Computed values

Q: What does r²SCAN+rVV10 give for V2Mo2O11 [Pmmn]?
A: The formation energy is -2.25 eV per atom.

Task: estimate the r²SCAN result for CaNi9Rh3Ge2As5 [Pm].
Answer: formation energy -0.45 eV per atom